Formula; Space group; Functional; Remark; Result
SrCaGe (101) (Pnma) deposited on Cu2ZnSiS4 (110) (Pmn21); -; r2SCAN+rVV10; -; "work of separation W_sep 1.12 J m-2; minimum atom–atom distance between film and substrate 2.30 angstrom; interfacial dipole energy -1.11 eV"
NiSb2 (101) (Pnnm) contact to Ba2ZnN2 (001) (I4/mmm); -; r2SCAN+rVV10 with HSE06 band edges; this method failed a lab check: a barrier's change between two metals on one substrate; "Ec − EF at the interface 0.959 eV; EF − Ev at the interface 0.225 eV"
CaNb2O4 (010) (Pbcm) deposited on RbAgO (100) (I4/mmm), fit 2; -; r2SCAN+rVV10; -; "work of separation W_sep 0.927 J m-2; minimum atom–atom distance between film and substrate 2.23 angstrom; interfacial dipole energy 0.809 eV"
Al (111) (Fm-3m) deposited on PtAl (100) (P213), fit 4; -; r2SCAN+rVV10; -; "work of separation W_sep 2.58 J m-2; minimum atom–atom distance between film and substrate 2.48 angstrom; contact potential Vc -0.393 eV"
(10-1) NiTeO4 surface; P21/c, no. 14; r2SCAN meta-GGA; -; γ_surf 1.13 J m-2
KF (100) (Fm-3m)/BN (110) (F-43m); -; r2SCAN+rVV10 with HSE06 band edges; -; "valence band offset Ev(KF) − Ev(BN) -3.93 eV; conduction band offset Ec(KF) − Ec(BN) -1.32 eV"
Pm-3m TlCl(110) on P21/c La2SiO5(010); -; r2SCAN+rVV10 with HSE06 band edges; -; "valence band offset Ev(TlCl) − Ev(La2SiO5) 1.12 eV; conduction band offset Ec(TlCl) − Ec(La2SiO5) -2.86 eV"
ZrNb2Al4; I4/mmm, no. 139; r2SCAN meta-GGA; -; V/N 17.6 Å³/atom